Calculated properties

Crystal & Space group & Functional & Result \\
\hline
Sc$_5$Sb$_4$Te & Immm, #71 & r2SCAN+rVV10 & interband ε2 (0.5 eV) 6.3; interband ε2 (0.75 eV) 8.0; interband ε2 (1 eV) 11; interband ε2 (1.25 eV) 11; interband ε2 (1.5 eV) 11; interband ε2 (2 eV) 13 \\
FeCoCuGe$_2$ & Pmma, #51 & r²SCAN & formation energy -0.01 eV/atom \\
Li2MgSi & P-43m & r²SCAN & bulk over shear modulus 1.10; longitudinal sound speed 7.76 km/s; transverse sound speed 4.97 km/s; mean sound speed 5.46 km/s; Debye temperature 645 K; minimum lattice thermal conductivity 1.6 W/(m K) \\
MgPt3 & I4/mmm & r²SCAN & permittivity at 633 nm (ε1) -6.9; permittivity at 633 nm (ε2) 28 \\